First-principles data

Within r²SCAN on r²SCAN+rVV10 geometries, a surface Cu atom (bonded to 9 Cu, and to F of the adsorbate; 0.1 Å above the adsorbate-free surface's top heavy atom; one of 6 alike) beside intact adsorbed IF5 on bare Cu(111) surface (surface coverage 1.14 nm⁻²) (remark: partly dissociated, with a bond stretched by over 18%) is found to have an atoms-in-molecules (AIM) charge on Cu in the ground state of 0.18 e, a Bader charge on core-ionised Cu, counting the hole's positive charge of 0.68 e and a peak-to-peak variation of the initial-state copper 2p3/2 shift among like atoms of 0.10 eV. Within DFT-r2SCAN, the point defect Cu_C in hexagonal MoC (P6̄m2, hexagonal) is found to have a Cu Bader charge of -0.37 e, a local magnetic moment on Cu of 0.0 μ_B, a relaxation volume of 9.2 Å³, a minimum Cu-Mo distance of 2.32 Å and a minimum Cu-C distance of 2.80 Å.